Calculated properties

HoNiSi3 (Cmmm) was studied in phonons alone in r²SCAN, at 300 K, where its r2SCAN electron mean free path at 300 K equals 8.4 nm.
Within phonons alone in r²SCAN, at 300 K, OsRuSi2 (Fm-3m) is found to have a r2SCAN electron mean free path at 300 K of 41.3 nm.
Within phonons alone in r²SCAN, at 300 K, Zr6CoAs2 (P-62m) is found to have a r2SCAN electron mean free path at 300 K of 2.9 nm.
B16Ho3NaNi4 (I-4m2) was studied in phonons alone in r²SCAN, at 300 K, where its r2SCAN electron mean free path at 300 K equals 13.4 nm.
Be2CuNi2Si (P-3m1) was studied in phonons alone in r²SCAN, at 300 K, where its r2SCAN electron mean free path at 300 K equals 10.8 nm.
Within phonons alone in r²SCAN, at 300 K, N2ScZr (R-3m) is found to have a r2SCAN electron mean free path at 300 K of 8.0 nm.